Calculated properties

1. Nb3W3C5 (Cm): PET-OMAD-S (machine-learned potential) Hill-averaged shear modulus G_H 158.6 GPa, Young's modulus E in the Hill approximation 404.6 GPa, polycrystalline Poisson's ratio ν (Hill average) 0.276
2. HfGeSiN4 (#11): GLLB-SC CBM effective mass 0.43 m_e
3. AlSb (P3m1), neutral Sb vacancy, under +1% of biaxial strain in the (0001) plane, 36-atom cell, Al-rich: PBE+D3 (remark: doubtful: it includes the strain energy of another functional's geometry) formation energy 3.44 eV
4. GaAlN2 (#31), (100) surface plane, 7.9 Å film: PET-OMAD-S (machine-learned potential) specific surface energy 2.09 J/m^2
5. 2-MnP4, (010) surface plane, 10.8 Å film: PET-OMat-S (machine-learned potential) specific surface energy 0.88 J/m^2
6. Ge2Si (#12), (100) surface plane, 12.0 Å film, hydrogen-capped: HSE06@PBE VBM depth below vacuum 4.73 eV
7. SrPbF4 (#166), (11-20) surface plane, 4.1 Å film: HSE06@PBE computed band-gap energy 6.48 eV
8. YVS6 (#6): r2SCAN density of states within about 0.2 eV of the Fermi energy 0.273 states/eV per atom